Computed values

Hf0.5Zr0.5O2:Ba (Pca2₁, 6.25% cation-site substitution, 3.12% of O sites vacant for charge balance), (001) thin film under -2% epitaxial strain, equal biaxial, one Hf15Zr15Ba2O62 SQS supercell, single-domain, Cartesian 1 along the longest lattice vector of the polar cell, 3 along +P with fluorite as the zero of polarization / r²SCAN (remark: not checked against measurements) / piezoelectric constant e31: -0.98 C/m² / piezoelectric constant e32: -1.95 C/m² / piezoelectric constant e15: -0.13 C/m² / piezoelectric constant e24: 0.61 C/m²